{"formula": "VNbO5", "sg": "Ama2", "case": "ε_biax = +2.4% in the (001) plane", "xc": "r2SCAN", "static dielectric constant": 11.9}
{"formula": "Ga2HgS2Se2", "sg": "C2", "xc": "PBEsol", "remark": "doubtful", "static dielectric constant": 12.5}
{"formula": "KHBrI", "sg": "Pm", "xc": "PBEsol", "static dielectric constant": 6.6}
{"formula": "γ-Sr2GeSe4", "case": "ε_biax = -1.5% in the (001) plane", "xc": "r2SCAN", "static dielectric constant": 11.0}